Within PBEsol on rescaled r²SCAN geometries, a free-standing 2.16 nm diameter [100] nanowire of Al3Sc (space group Pm-3m) (88 atoms per repeat, as Al66Sc22, 300 K, current along the wire) (remark: not checked against measurements; the k-mesh may miscount a channel) is found to have a ballistic-limit conductance (chemical potential shift Δμ = -0.2 eV) of 21.0 G₀, a ballistic-limit conductance (chemical potential shift Δμ = -0.1 eV) of 17.7 G₀, a ballistic-limit conductance (chemical potential shift Δμ = +0.1 eV) of 19.0 G₀ and a ballistic-limit conductance (chemical potential shift Δμ = +0.2 eV) of 18.5 G₀.
Within RPBE on rescaled r²SCAN geometries, an unsupported Ø 1.03 nm nanowire with [010] axial orientation, made of orthorhombic platinum silicide (PtSi) (space group Pnma, No. 62) (20 atoms per repeat, as Pt10Si10, 300 K, current along the wire) (remark: not checked against measurements) is found to have a ballistic-limit conductance (chemical potential shift Δμ = -0.2 eV) of 5.95 G₀, a ballistic-limit conductance (chemical potential shift Δμ = -0.1 eV) of 4.95 G₀, a ballistic-limit conductance (chemical potential shift Δμ = +0.1 eV) of 5.88 G₀ and a ballistic-limit conductance (chemical potential shift Δμ = +0.2 eV) of 6.31 G₀.
A free-standing 0.59 nm diameter [001] nanowire of Mo2N (space group I41/amd) (18 atoms per repeat, as Mo12N6, 300 K, current along the wire) was studied in PBEsol + non-self-consistent spin-orbit coupling on rescaled r²SCAN geometries (remark: not checked against measurements; gapped, so only thermal carriers conduct and the value is very unsure), where its ballistic Landauer conductance equals 0.196 G₀, its ballistic Landauer conductance per cross-sectional area G/A equals 0.0565 ×10¹⁵ S/m², its ballistic conductance per unit area relative to bulk equals 0.0644 and its conductivity relative to bulk at the same constant relaxation time equals 0.0302.
Within PBEsol on rescaled r²SCAN geometries, an unsupported Ø 0.49 nm nanowire with [110] axial orientation, made of cubic Rh-Al compound RhAl (space group Pm$\bar{3}$m, No. 221) (6 atoms per repeat, as Al3Rh3, 300 K, current along the wire) (remark: not checked against measurements) is found to have a ballistic-limit conductance (chemical potential shift Δμ = -0.2 eV) of 2.90 G₀, a ballistic-limit conductance (chemical potential shift Δμ = -0.1 eV) of 1.39 G₀, a ballistic-limit conductance (chemical potential shift Δμ = +0.1 eV) of 0.946 G₀ and a ballistic-limit conductance (chemical potential shift Δμ = +0.2 eV) of 2.57 G₀.